r²SCAN+rVV10 run on β-PbF2(111)/hexagonal CdSe(10-10) finished: work of separation = 0.630 J/m², shortest distance across = 2.22 Å, interface dipole = -0.529 eV